Simulation summary

crystal & symmetry & case & theory & result \\
\hline
Sr6AgIn & C2/m & - & r2SCAN+SOC & density of states within about 0.4 eV of the Fermi energy 0.920 states/eV per atom \\
La$_{4}$PdAg$_{3}$ (110) surface & P4/mmm & 10.6 Å thick layer & AM05 & work function φ 2.01 eV \\